1. Si2H6(ads) → 2 SiH3(ads) on Mo(110) with 3.6 preadsorbed Br atoms per nm², 1.12 nm² of surface per periodic cell: r²SCAN+rVV10//rev-vdW-DF2 (remark: the same calculation in rev-vdW-DF2 missed its lab check on clean surfaces' barriers; an adsorbed state may be short-lived; the barrier may be far too high, as the path may not begin at the reactant's lowest pose; only an estimate, as no saddle converged) reverse activation barrier from the separately adsorbed products 0.86 eV
2. hydroxylated (101) face of α-cristobalite (SiO2) bearing 4.9 Q³ silanols per nm², etch step (*O)3SiF + HF(g) → (*O)2SiF2 + *OH (HF breaking the Si-O back bond; biaxially strained by +4%), computational cell spanning 1.76 nm² in the surface plane: RPBE//r²SCAN+rVV10 (remark: not checked against measurements) adsorption energy before reaction (negative if bound) -0.42 eV, reaction energy (from the separated reactants to the product) 0.23 eV, reaction energy (from the separated reactants to the product, at the best site found) 0.02 eV
3. interstitial O in amorphous In-Ga-Zn oxide (In:Ga:Zn = 1:3:2), at a site where it rests at charge 0 as a peroxide ion, with O bonded to Ga at 1.94 Å, Ga at 2.12 Å, and O bonded to Zn at 2.02 Å, Ga at 2.16 Å, Zn at 2.19 Å: HSE06 (remark: a learned potential made the glass; not checked against measurements, and a related check on crystals missed; the RPA puts such levels lower in energy; one site in one model) transition level below conduction band (0/-2) 1.72 eV
4. amorphous ternary oxide containing indium and gallium in a mole ratio of 2 to 1, Ga atom (bonded to 4 O at 1.83 to 1.89 Å) (the lower in coupling of 2 such), no defects, quench #3: HSE06 on r²SCAN geometries (remark: such values missed their lab check; a learned potential made the glass) quadrupole coupling C_Q of ⁷¹Ga -16.8 MHz
5. (111) face of bare aluminum, ordered monolayer of the carboxylic acid C7HF5O2 (R-COOH → RCOO* + ½ H2, R = pentafluorophenyl), 2.9 × 10¹⁴ molecules/cm², 1 per cell: optB88-vdW on rev-vdW-DF2 geometries (remark: not checked against measurements; a thicker slab binds a little more weakly) reaction energy per molecule (from the uncoated surface and the gas, negative if favourable) -2.42 eV
6. substitutional Nb at a site 4.6 Å below the Ta(110) surface: rev-vdW-DF2 height of Nb above the clean surface's top atoms -4.58 Å, displacement of Nb from the lattice site 0.01 Å, distance from Nb to the nearest Ta 2.85 Å, Bader charge of Nb 0.08 e, largest displacement of a host atom 0.02 Å
7. hydroxylated m-ZrO2(-111) at a bridging OH coverage of 4.5 nm⁻², surface Zr atom (bonded to 7 O and H; 1.2 Å below the adsorbate-free surface's top heavy atom) beside intact adsorbed SiH2(NHtBu)2, surface coverage 0.75 nm⁻²: r²SCAN+rVV10 (remark: a bond of the surface opens) shortest bond length Zr-O 2.10 Å, longest bond length Zr-O 2.36 Å, bond length Zr-H 2.26 Å
8. reaction SiH3Cl* → SiH3* + Cl* on Ru/Si-terminated CsCl-type RuSi(110) with 3.1 PF3 per nm² preadsorbed, 0.97 nm² of surface per periodic cell: r²SCAN+rVV10//rev-vdW-DF2 (remark: the same calculation in rev-vdW-DF2 missed its lab check on clean surfaces' barriers; it may split as it lands; the barrier may be too high, as the path starts above the reactants' lowest state) activation barrier from the adsorbed reactant 0.83 eV
9. (2×1)-reconstructed Si(100) surface with one H per dimer atom, to which 3.4 HCl per nm² are then added, recoil ejection of H from the surface, outward normal impulse on the hydrogen atom, bound to 1 surface silicon atom and recessed 2.10 Å from the highest atom, 1.18 nm² simulation cell at 0 K: r²SCAN molecular dynamics (remark: this method missed its lab check on differences between elements' cohesive energies) threshold recoil energy 3.61 eV, ratio of the threshold recoil energy to the frozen-atom removal energy 1.03
10. β-gallia, lithium at the gallium position next to indium at the gallium position, charge -1, spin 1/2, on the Ga site with 4 O at a mean 1.84 Å and the Ga site with 6 O at a mean 2.00 Å, about C1 symmetry, nucleus: In with 6 O at 2.06 to 2.21 Å, part of the defect, 2.17 Å from the atom with the most spin: r²SCAN on HSE06 geometries (remark: the isotropic part lacks core polarization) isotropic ¹¹⁵In hyperfine coupling a -105 MHz, axial ¹¹⁵In hyperfine coupling b (A∥ = a + 2b) -2.99 MHz
11. MgZnO2 (Pmc2₁) with Al replacing 3.12% of the Mg atoms, a dopant density of 6.6×10²⁰ cm⁻³, atomically ordered alloy, neutral dopants on a regular lattice, r2SCAN cell of the dopant-free crystal, SOC off: r2SCAN (remark: the same calculation in HSE06 missed its lab check) calculated change in the band gap on doping (between the host-like band edges) -0.044 eV
12. reaction MoH2(NH3)Cp2* → MoH(NH3)Cp2* + H* on Mo/N-terminated β-Mo2N(001): r²SCAN+rVV10//rev-vdW-DF2 (remark: the same calculation in rev-vdW-DF2 missed its lab check; an adsorbate's ring lies on the surface, and has nearly left its metal; the barrier may be far too high, as the path may not begin at the reactant's lowest pose) activation barrier from the adsorbed reactant 0.88 eV
13. c-boron nitride, aluminum interstitial, charge state +1, free-carrier scattering neglected, defect concentration 1 × 10²⁰ cm⁻³: r²SCAN + T-matrix and Boltzmann transport (remark: this method missed its lab check on dopants that give free carriers; the defect's scattering is probably a little low) mean phonon-defect scattering rate (3 THz) 4.7 ns⁻¹, mean phonon-defect scattering rate (4 THz) 27 ns⁻¹, mean phonon-defect scattering rate (6 THz) 480 ns⁻¹, mean phonon-defect scattering rate (8 THz) 310 ns⁻¹, mean phonon-defect scattering rate (12 THz) 320 ns⁻¹, mean phonon-defect scattering rate (16 THz) 230 ns⁻¹
14. amorphous indium gallium zinc oxide with an atomic ratio of In:Ga:Zn = 1:2:1, In atom (neighbours O at 2.11, 2.12, 2.17, 2.24 and 2.44 Å; nearest metal Ga at 3.10 Å; 2.47 Å from the defect) at an O vacancy with one H 3.4 Å away (charge 0; as H on metal; the missing O was bonded to 1 In, 2 Ga and 1 Zn; the metals nearest to the vacant site are In at 1.8 Å, Zn at 2.0 Å, Ga at 2.5 Å, Ga at 3.2 Å and Ga at 3.3 Å): r2SCAN (remark: a learned potential made the glass; this form is never the stable one in HSE06) net s spin on the atom (in its PAW sphere) 0.002 electrons, net p spin on the atom (in its PAW sphere) 0.001 electrons, net d spin on the atom (in its PAW sphere) 0.000 electrons
15. bare TiN(100), N atom (in C4H10N; bonded to H and C, and to Ti of the surface) of the adsorbed product of the step SiH2(NHtBu)2 → SiH2(NHtBu)* + NHtBu*, coverage 0.86 per nm²: r²SCAN on r²SCAN+rVV10 geometries (remark: the program warned about the relaxation's electronic state; the product may have lower forms; the hole is probably overscreened in this small cell) Bader charge of N (with the core hole, counting its charge) -1.23 e, adsorbate's gain of Bader electrons with the core hole (which overstates the charge transfer) 0.52
16. ion-pair production in the gas phase (e + Co(CF3)(CO)3 → Co(CO)3⁺ + CF3⁻ + e): B2GP-PLYP-D3(BJ)//ωB97X-D3(BJ) (remark: not checked against measurements; a ground state's spin is unsure) thermochemical threshold energy at 0 K 8.26 eV
17. interstitial H near the interface of SiO2 on Si0.5Ge0.5(001) strained to Si, 8.6 Å into the Si0.5Ge0.5 from interface 1, bonded to 1 Ge + 1 Si at charge +1, bonded to 1 Si at charge -1: HISS (remark: one site in one model; includes a wider rearrangement of the stack; the same calculation in HSE06 missed its lab check) effective correlation energy U (charge 0) -0.58 eV
18. As on Ga's site near the interface of Al2O3 on As-terminated In0.5Ga0.5As(001), 5.4 Å into the In0.5Ga0.5As from interface 2, the lower As-terminated (001) face of In0.5Ga0.5As against Al2O3, at a site bonded to 4 As: r2SCAN (remark: one site in one model; the same calculation in HSE06 missed its lab check) effective correlation energy U (charge +1) 0.28 eV, effective correlation energy U (charge 0) 0.81 eV
19. non-polar Pbcn phase of HfO2 with 3.12% of the cations replaced by Sr and 3.12% by Mo, fully relaxed, single Hf30SrMoO64 SQS: HSE06 on r²SCAN+rVV10 geometries (remark: not checked against measurements) calculated band gap (counting any defect levels) 3.65 eV
20. bulk ZnTe (F-43m) in which 1.56% of the tellurium sites are occupied by antimony (impurity density 2.8×10²⁰ cm⁻³), periodically repeated neutral impurities, r2SCAN+rVV10 lattice of the pure host: r2SCAN (remark: not checked against measurements) change from spin-orbit coupling in the Fermi level's depth in the band (undoped host with as many holes in rigid bands) 0.095 eV
21. an adatom of Re on free-standing monolayer 2H-WS2: rev-vdW-DF2 most stable charge with Fermi level in mid gap 0.00 e
22. AlMo3 (space group Pm-3n), potassium at the molybdenum position, rich limits from the elemental reference phases or the onset of spontaneous vacancy formation, neglecting secondary compound phases: RPBE on r²SCAN geometries (remark: not checked against measurements) solution energy (Mo-rich, K from bulk K) 7.10 eV, solution energy (Al-rich, K from bulk K) 6.79 eV
23. Si-H bond cleavage in SiH(SiH3)2-H (Si cluster model) by aqueous HF, 4 additional explicit H₂O, etchant at 1 mol L⁻¹, associative reaction path: ωB97M-V/SMD//B3LYP-D4 (remark: this method missed its lab check) Gibbs energy of the reactant complex relative to the separated reactants (25 °C) 31.1 kJ/mol, Gibbs energy of the intermediate relative to the separated reactants (adduct, 25 °C) 76.2 kJ/mol, Gibbs energy of the second transition state relative to the separated reactants (Si-H breaks and 2 H transfers, 25 °C) 87.4 kJ/mol, Gibbs energy of the product complex relative to the separated reactants (25 °C) -29.2 kJ/mol
24. O-covered Pd(111) surface, O at a coverage of 15.1 × 10¹⁸ atoms m⁻²: r²SCAN+rVV10 on rescaled rev-vdW-DF2 geometries (remark: the same calculation in rev-vdW-DF2 missed its lab check on pure metals; metastable, as a structure with a displaced host atom lies over 1 eV lower) mean adsorption energy per O atom (O taken from gaseous H2O minus H2, negative if exothermic) 2.06 eV
25. the gas-phase abstraction Ru(chd)(CO)3 + O → Ru(cyclo[CH2CHCHCHCHCH])(CO)3 + OH, chd: 1,3-cyclohexadiene: transition-state theory with Eckart tunneling on ωB97M-V//ωB97X-D3(BJ) (remark: not checked against measurements; in ωB97M-V at 300 °C it's limited by collisions, so only an upper bound; a far lower saddle may exist; overstated, as the saddle lies below the reactants; the pair may be trapped as a complex; a second search found a slower path, over a saddle) log10 of the reaction probability per collision (100 °C, high-pressure limit) 0.0, log10 of the reaction probability per collision (200 °C, high-pressure limit) 0.0, log10 of the reaction probability per collision (300 °C, high-pressure limit) 0.0, log10 of the reaction probability per collision (400 °C, high-pressure limit) 0.0
26. third transition state for Si–N bond cleavage by aqueous HF2⁻ in the silicon nitride cluster model Si(NH2)2F-NHSiH3, 6 further explicit waters, etchant at 1 mol/L, associative path; at this point: 2 H transfers: B3LYP-D4/C-PCM Si-N distance (bond to the leaving group) 1.815 Å, magnitude of the imaginary frequency 1037 cm-1
27. monoclinic HfO2 (space group P21/c), Sn on Hf's site next to interstitial Li, charge -1, atom: Li with 4 O at 1.83 to 1.98 Å, 4 Hf at 2.49 to 2.84 Å and 1 Sn at 2.65 Å, part of the defect: PBEsol ΔSCF on r²SCAN geometries (remark: such values missed their lab check, which had only other elements) core-level Li 1s binding-energy shift (relative to Li on Hf's site at charge -3) 0.36 eV
28. melt-quenched amorphous InGaZnO4 (quench rate 3 K/ps), In atom (bonded to 6 O; 2.77 Å from the defect) at interstitial H (charge +1; as a hydroxyl; nearest metals Ga at 2.3 Å, Ga at 2.6 Å, In at 2.8 Å, Zn at 2.9 Å and In at 3.0 Å): r2SCAN (remark: such values missed their lab check, which had only other elements; a learned potential made the glass; includes a lasting rearrangement of the glass) quadrupole coupling C_Q of ¹¹⁵In -195 MHz, field-gradient asymmetry η 0.73
29. Nb2O5 (amorphous), reaction Nb-O + NH3 → Nb-NH2 + H-O of one molecule with one Nb-O bond, minimum over the sampled bonds of this type: r²SCAN on r²SCAN+rVV10 geometries (remark: the same calculation in r2SCAN+rVV10 missed its lab check on reaction energies; a learned potential made the glass; the search is unsure in glasses with a metal) reaction energy (from the free gas and the empty glass, negative if favourable) -0.89 eV
30. aqueous-phase hydrolysis of the Ge-O linkage by H3O⁺ in the Ge(OGeH3)(OH)2-OGeH3 cluster representing GeO2, associative alternative to the lowest reaction path identified, at 1 M etchant with 3 more explicit waters: ωB97M-V/C-PCM//B3LYP-D4 (remark: this method missed its lab check; probably too high, as the hydronium must stay beside the bond) Gibbs energy barrier at 25 °C (largest rise from the reactants or any minimum reached first) 53.1 kJ/mol
31. gaseous SO3, name: sulfur trioxide: G0W0@ωB97X-D3(BJ)//ωB97X-D3(BJ) (remark: not checked against measurements) binding energy of occupied level 6 (counted from the highest, with levels of like energy grouped) 20.9 eV, binding energy of occupied level 7 (counted from the highest, with levels of like energy grouped) 33.6 eV, binding energy of occupied level 8 (counted from the highest, with levels of like energy grouped) 37.2 eV
32. amorphous ternary oxide containing gallium and zinc in a mole ratio of 1 to 5, O atom (bonded to 2 Ga and 1 Zn; 2.82 Å from the defect) at an O vacancy holding one H (charge +1; as H on metal; the missing O was bonded to 1 Ga and 3 Zn; nearest metals Ga at 1.8 Å, Zn at 2.1 Å, Zn at 2.6 Å, Zn at 2.8 Å and Ga at 3.2 Å): HSE06 on r²SCAN geometries (remark: such values missed their lab check; a learned potential made the glass) quadrupole coupling C_Q of ¹⁷O 5.22 MHz